At the RPBE//rev-vdW-DF2 level, CH₃N(CH)CH₂CN(CH₂)CH₃ adsorbed on the Co(0001) surface (remark: the same calculation in rev-vdW-DF2 missed its lab check) shows a formation energy (gas-phase references: CH₄, NH₃, H₂) of 9.96 eV.
At the RPA on r2SCAN's orbitals level, an Na atom inserted into amorphous Ga₂O₃ (charge +1, mean over cells) (remark: not checked against measurements; a learned potential made the glass; from 1 of 2 cells) shows a change from r2SCAN in the barrier to migrate 10 Å from the lowest site of 0.12 eV.
According to TASK on r2SCAN geometries, ZnO (P63mc) with Sc on 6.25% of the Zn sites (2.6×10²¹ cm⁻³) (periodic array of neutral dopants, at the undoped r2SCAN lattice, no spin-orbit coupling) (remark: not checked against measurements) has a Fermi energy measured from the bottom of the conduction band in the dopant-free host with as many added electrons and a uniform neutralizing background of 1.741 eV.
At the optB88-vdW//rev-vdW-DF2 level, Ru(dmbd)(CO)3 adsorbed on Ru(0001) precovered with 0.6 dmbd per nm² (1.59 nm² cell, dmbd: 2,3-dimethylbutadiene) (remark: the same calculation in rev-vdW-DF2 missed its lab check on clean surfaces; a ligand is bound by another atom than usual; an adsorbed state may be short-lived) shows a weakening of adsorption relative to the clean surface (positive if weaker) of -0.07 eV.
According to RPBE, a single Ru adatom on Ta(110) under 1.5% of biaxial compression (remark: the same calculation in r2SCAN+rVV10 missed its lab check on metal adatoms) has an E_ads (vs. isolated atom, negative = bound) of -6.417 eV.
At the r2SCAN level, Zr substituting for Al at the Σ3 (112)[1-10] symmetric tilt grain boundary in NiAl with the CsCl structure (one solute atom per 0.80 nm²) (remark: not checked against measurements) shows a solute-induced change in the work of separation per solute atom in the Rice-Wang model, lowest-energy site on either fracture surface (negative = embrittling) of -0.67 eV, a change in ideal work of separation per area, solute in its most stable free-surface site on either side of -0.13 J/m² and a surface segregation energy from a substitutional site in bulk NiAl, solute at its most stable site on either fracture surface (negative if bound) of -0.85 eV.
According to CCSD(T)//PBE0-D3(BJ), the gas-phase reaction AuMe(N2) → AuMe + N2 has a bond dissociation enthalpy at 298 K of 48.9 kJ mol⁻¹.
According to r2SCAN-D4//ωB97X-D3(BJ), gaseous iPr (name: isopropyl radical) (remark: not checked against measurements) has a vertical ionisation energy (VIE) of 7.78 eV.
At the transition-state theory on ωB97M-V//PBE0-D3(BJ) level, the gas-phase reaction TeH(OEt) → TeH(OH) + C2H4 (remark: not checked against measurements) shows a lg(k∞/s⁻¹) at T = 200 °C of -14.7, a lg(k∞/s⁻¹) at T = 300 °C of -9.7 and a lg(k∞/s⁻¹) at T = 400 °C of -6.2.
At the PBEsol on r2SCAN+rVV10 geometries level, a w-Al₀.₆₇Sc₀.₃₃N(0001) capacitor (Pt(111) electrodes, shorted, V = 0) (8 cation planes thick, ordered alloy with zigzag chains of the rarer cation, fcc Pt strained to fit the film, abrupt single-domain model, with 2/3 N added for each outermost cation at its top interface, polarized away from the top interface) (remark: not checked against measurements; an electrode reconstructed; includes any change in the interface's reconstruction) shows an uncorrected reaction energy for N uptake by the stoichiometric interface from N₂ at 0 K of 1.05 eV per N added.
According to HISS, O vacancy with 2 added H atoms near the amorphous HfO₂/amorphous InGa₃Zn₂O₈ interface (0.1 Å into the amorphous HfO2 from interface 2) (remark: one site in one model; the defect moves or rebonds away from this site; a lower structure may be missing; the passivant doesn't stay bonded at the defect; includes a wider rearrangement of the stack; not checked against measurements) has an energy required to remove 2 H as free atoms, with EF at the VBM of amorphous InGa₃Zn₂O₈ of 11.16 eV and an energy required to remove 2 H as free atoms, with EF at the mid-gap of amorphous InGa₃Zn₂O₈ of 7.35 eV.
According to rev-vdW-DF2, the transition state for diffusion of B into the Si-terminated C54-TiSi2(111) surface (axes a < b < c, 1.5 B atoms/nm², between its most stable site on the surface and that up to 2.15 Å deep) (remark: the clean surface is partly reconstructed) has a vertical offset of B above the highest atoms of the clean substrate of -0.38 Å, a shortest B–Si distance of 1.99 Å, a shortest B–Ti distance of 2.17 Å and a Bader charge on B of -1.39 e.
According to HSE06, the vacancy-Cl pair (V_Al–Cl_O) in corundum (alumina) (charge -1, spin 1/2, about C1 symmetry, nucleus: Al with 6 O at 1.82 to 2.00 Å, 1.88 Å from the atom with the most spin) (remark: the isotropic part lacks core polarization) has an a_iso(²⁷Al) of -18.6 MHz and an axial part b of the aluminum-27 hyperfine interaction (A∥ = A_iso + 2b) of 1.36 MHz.
At the transition-state theory on CCSD(T)//PBE0-D3(BJ) level, the gas-phase reaction SbEt3 + HF → SbEt2F + C2H6 (remark: not checked against measurements; the barrier from the reactants' complex may be much higher) shows a log10 of the pseudo-first-order rate constant in s⁻¹ at 100 Pa of co-reactant and 200 °C of -12.8, a log10 of the pseudo-first-order rate constant in s⁻¹ at 100 Pa of co-reactant and 300 °C of -10.1 and a log10 of the pseudo-first-order rate constant in s⁻¹ at 100 Pa of co-reactant and 400 °C of -8.1.
At the LDA level, Pca2₁ ZrO₂ with 3.12% Mg on cation sites, compensated by vacancies on 1.56% of O sites ((111) film at +2% biaxial strain, one quasi-random Zr31MgO63 cell, uniform polarization reversal through the tetragonal structure) (remark: the same calculation in r2SCAN+rVV10 missed its lab check; real films switch at far lower fields) shows a theoretical intrinsic coercivity from the steepest slope of the polarization-reversal path, forward of 6.3 MV/cm and a theoretical intrinsic coercivity from the steepest slope of the polarization-reversal path, backward of 5.3 MV/cm.
According to r2SCAN, Ti at the Σ11 (113)[1-10] symmetric tilt grain boundary in fcc Al (1.08 solute atoms per nm²) (remark: this method missed its lab check) has an E_seg at the most stable site (reference: most stable site in bulk Al, negative = bound) of -0.08 eV.
According to LDA, ZrO₂, tetragonal, S.G. P42/nmc, 6.25% of cation sites occupied by Ge (clamped to the polar phase's (111) plane at -3% biaxial strain, in its own lowest orientation, one quasi-random Zr30Ge2O64 cell) (remark: not checked against measurements) has a ⟨ε∞⟩ of 5.43.
At the r2SCAN on r2SCAN+rVV10 geometries level, intact adsorbed Al(NMe2)3 on α-cristobalite SiO2(101) with 4.9 single silanols per nm² (coverage 0.61 per nm²) (remark: at best metastable, as a reacted form is lower) shows an adsorption-induced vacuum level shift ΔE_vac (relative to the surface without adsorbate) of -0.43 eV.
At the r2SCAN+rVV10 level, Mg-doped tetragonal (P42/nmc) Hf₀.₅Zr₀.₅O₂ with Mg on 3.12% of cation sites and compensating vacancies on 1.56% of O sites (clamped to the polar phase's (001) plane at -1% biaxial strain, in its own lowest orientation, one quasi-random Zr16Hf15MgO63 cell) shows an average QTAIM atomic charge of Mg of 1.77 e, an average QTAIM atomic charge of Hf of 2.73 e, an average QTAIM atomic charge of Zr of 2.70 e and an average QTAIM atomic charge of O of -1.36 e.
At the HSE06 level, the P interstitial (Pᵢ) in hafnium oxide (Pca2₁) (remark: a lower state may be missing; the host's gap may be too narrow; this method missed its lab check) shows a (3+/1+) defect level above the top of the valence band of 3.52 eV, a (3+/1+) defect level below the bottom of the conduction band of 2.55 eV, a (1+/1-) defect level above the top of the valence band of 3.86 eV, a (1+/1-) defect level below the bottom of the conduction band of 2.21 eV, a (1-/3-) defect level above the top of the valence band of 4.34 eV and a (1-/3-) defect level below the bottom of the conduction band of 1.73 eV.
According to PBEsol on HSE06 geometries, the model's 22 Si atoms bonded to four O in the amorphous SiO2 in a stack of nitrided SiO₂/4H-SiC (polar faces) (remark: atoms' shifts narrowly missed their lab check; one small model of the interface; the frozen core made Si's shifts 12% too large in test molecules; includes this model's interface dipole) has a mean initial-state Si 2p binding-energy shift (relative to the mean line inside the 4H-SiC) of 0.94 eV, a lowest initial-state Si 2p binding-energy shift (relative to the mean line inside the 4H-SiC) of 0.54 eV and a highest initial-state Si 2p binding-energy shift (relative to the mean line inside the 4H-SiC) of 1.40 eV.
According to B3LYP-D4/C-PCM with no outer waters, MoO₂(C₄H₃O₆)(OH)(H₂O)²⁻ (aq) (distorted octahedral, singlet, ligand bound by 1 alcohol O and 1 carboxyl O, protonated at alcohol O; ligand, in any protonation state: L-tartrate) has an O–H distance for the bond involving the most positive hydrogen atom of 0.969 Å, a zero-point energy correction of 326.9 kJ mol⁻¹ and a coordination number of molybdenum of 6.
According to binary-encounter-Bethe (BEB) theory on Hartree-Fock orbitals with an ωB97M-V threshold, gaseous BH2(OiPr) (name: isopropoxyborane) (remark: not checked against measurements) has a kiz (Maxwellian, Te = 2 eV) of 1.2e-16 m³/s, a kiz (Maxwellian, Te = 3 eV) of 1.3e-15 m³/s, a kiz (Maxwellian, Te = 5 eV) of 1.1e-14 m³/s and a kiz (Maxwellian, Te = 10 eV) of 6.8e-14 m³/s.
According to HSE06+rVV10 on r2SCAN+rVV10 geometries, one Rh atom on a perfect GaS monolayer without a substrate (remark: the same calculation in r2SCAN+rVV10 missed its lab check; may not be converged) has a saddle-point energy for permeation relative to the free atom of -1.82 eV.
At the transition-state theory on rev-vdW-DF2//r2SCAN+rVV10 level, (dimethylamino)trimethylsilane adsorbed on hydroxylated rutile SnO2(110), with 4.7 terminal OH and 4.7 bridging OH per nm² (1.29 nm² cell, gas at 10 Pa) (remark: not checked against measurements; a lower, reacted state exists; sensitive to the slab's thickness) shows a log10(equilibrium coverage) of the molecularly adsorbed species at 250 °C, as a fraction of sites and with reactions neglected of -7.5.
According to r2SCAN+rVV10, the ligand transfer F* + BCl3 → Cl* + BFCl2, which hands Cl to the added Al atom (originally bonded to 5 F; already with 2 Cl in place of as many F) on α-AlF3(01-12) with one added AlF3 unit (1.92 nm² cell) (remark: not checked against measurements; other bonds change too; the product has a lower form) has a reaction energy at infinite separation of both reactants and products of 0.33 eV and a product desorption energy of 0.30 eV.
According to LAK on r2SCAN geometries, a Ga atom (bonded to 5 O; 3.48 Å from the defect) at an O vacancy (charge 0; the missing O was bonded to 3 Ga; nearest metals Ga at 1.5 Å, Ga at 1.7 Å, Ga at 2.7 Å, Zn at 3.1 Å and Zn at 3.2 Å) in amorphous GaZnO_x (Ga/Zn = 1/1) (remark: such values missed their lab check; a learned potential made the glass) has a ⁷¹Ga quadrupole coupling constant (C_Q) of 16.8 MHz.
At the r2SCAN+rVV10//rev-vdW-DF2 level, CH adsorbed on the W(110) surface (remark: the same calculation in rev-vdW-DF2 missed its lab check) shows a formation energy relative to CH₄(g) and H₂(g) of -0.22 eV.
At the B2GP-PLYP-D3(BJ)//ωB97X-D3(BJ) level, the electron-induced heterolytic cleavage AsH₂Br → AsH₂⁺ + Br⁻ in the gas phase (remark: not checked against measurements) shows a minimum energy thermochemically required for the reaction at 0 K of 8.67 eV.
At the ωB97M-V/C-PCM//B3LYP-D4 level, the aqueous oxidation of the Ge-H bond of Ge(SiH3)F2-H (a cluster model of SiGe) by H2O2 (3 further explicit waters, etchant at 1 mol/L, multistep oxidation) (remark: this method missed its lab check; probably too high, as this functional overestimates saddles with a long O-O bond) shows a Gibbs free energy change from the free reactants to the second transition state (H–O bond forms as the Ge–H and O–O bonds break) at 25 °C of 131.9 kJ mol⁻¹.
At the PBEsol level, Pca2₁ ZrO₂ with 3.12% Sr on cation sites, compensated by vacancies on 1.56% of O sites (clamped to the polar phase's (111) plane at 0% biaxial strain, in its own lowest orientation, one quasi-random Zr31SrO63 cell) (remark: not checked against measurements) shows a total energy difference with respect to the Pca2_1 ferroelectric film of 0.0 meV per formula unit.
At the r2SCAN level, Pca2₁ ZrO₂ with 6.25% Sn on the cation sites (stress-free, one quasi-random Zr30Sn2O64 cell, single domain, axis 1 the long one and 3 along the polarization as counted from fluorite) (remark: not checked against measurements) shows a stiffness matrix element C44 of 84 GPa, a stiffness matrix element C55 of 73 GPa and a stiffness matrix element C66 of 116 GPa.